Calculated properties

formula	case	functional	remark	isotropic C-13 hyperfine coupling of the atom with the largest spin density, charge state +1 [MHz]
a Si vacancy near the interface of SiO2 on 4H-SiC(11-20)	6.8 Å into the 4H-SiC from interface 2, at a site bonded to 4 C	HSE06	one site in one model; the defect moves or rebonds away from this site; this method missed its lab check	118.1